| formula | symmetry | system | functional | remark | surface energy [J m-2] |
|---|---|---|---|---|---|
| Co2RhSc3(110) | P4/mmm | 8.8 Å thick film | HSE06 | doubtful: it includes the strain energy of another functional's geometry | 1.77 |
| RhIrBaSi2(100) | I-4m2 | 4.1 Å thick film | r2SCAN | - | 1.45 |